DFT results

According to PBE+D3(BJ), a P atom occupying a S lattice site (P_S) (next to 3 Nb) in NbMoSSe3 in P3m1, #156 (site fraction 1/6) has a density of states within about 0.4 eV of the Fermi level of 0.383 states/eV per atom.
According to GGA-PBEsol, an Y atom occupying a Zr lattice site (Y_Zr) in B1 zirconium carbide (site fraction 1/16) has a density of states within about 0.4 eV of the Fermi level of 0.168 states/eV per atom.
At the GGA-PBEsol level, a Sn atom occupying an In lattice site (Sn_In) (next to 3 As and 1 Sb) in CuPt-ordered In2AsSb (site fraction 1/14) shows a density of states within about 0.4 eV of the Fermi level of 0.117 states/eV per atom.
At the DFT-LDA level, an Al atom occupying a Si lattice site (Al_Si) in Si4Ge3C in P-43m, #215 (6.25% Al doping) shows a density of states within about 0.4 eV of the Fermi level of 0.164 states/eV per atom.
At the r²SCAN level, Fe6PtSi in P4/mmm, #123 shows a density of states within about 0.4 eV of the Fermi level of 0.677 states/eV per atom, a spin polarisation near the Fermi level of -52.13 % and a largest spin moment on one atom of 2.955 μB.
At the GGA-PBE level, Cr2Ru2N in P4/mmm, #123 (remark: doubtful) shows a density of states within about 0.4 eV of the Fermi level of 1.109 states/eV per atom.
At the GGA-PBEsol level, a Pt atom occupying a Ru lattice site (Pt_Ru) in SiRu in P4/mmm, #123 (-0.8% (001) epitaxial strain, dopant fraction 1/16) (remark: doubtful) shows a density of states within about 0.4 eV of the Fermi level of 0.269 states/eV per atom.
According to GGA-PBEsol, LiAg3 in Fm-3m, #225 has a density of states within about 0.4 eV of the Fermi level of 0.286 states/eV per atom.
At the DFT-LDA level, a neutral Nb vacancy (V_Nb) in NbW2Mo2 in I4mm, #107 (25-atom supercell) shows a density of states within about 0.4 eV of the Fermi level of 0.625 states/eV per atom.
At the r²SCAN level, Bi2FeRuO6 in R3, #146 shows a density of states within about 0.4 eV of the Fermi level of 0.489 states/eV per atom, a spin polarisation near the Fermi level of -7.03 % and a largest spin moment on one atom of 3.925 μB.
At the optB88-vdW level, AuIn4 in I4/mmm, #139 shows a density of states within about 0.4 eV of the Fermi level of 0.421 states/eV per atom.
According to GGA-PBE, a Bi atom occupying a Mo lattice site (Bi_Mo) in a sheet of molybdenum ditelluride (25% Bi doping) has a density of states within about 0.4 eV of the Fermi level of 0.431 states/eV per atom.
At the PBE+D3(BJ) level, Ti2Se2STe in P3m1, #156 shows a density of states within about 0.4 eV of the Fermi level of 0.610 states/eV per atom and an energy of mixing from Ti2Se3Te and Ti2S3Te in the P3m1 structure of 3.622 meV/atom.
According to DFT-LDA, a neutral Ag vacancy (V_Ag) in KMo2AgC2 in P-6m2, #187 (24-atom supercell) has a density of states within about 0.4 eV of the Fermi level of 0.619 states/eV per atom.
According to GGA-PBE, CoCu3 in Pm-3m (remark: doubtful) has a density of states within about 0.4 eV of the Fermi level of 1.053 states/eV per atom and a spin polarisation near the Fermi level of -70.36 %.
According to r²SCAN, a Ga atom occupying a Pt lattice site (Ga_Pt) (site 2 of 3) in WMoPt3Al7 in P312, #149 (11.1% Ga doping) has a density of states within about 0.4 eV of the Fermi level of 0.440 states/eV per atom.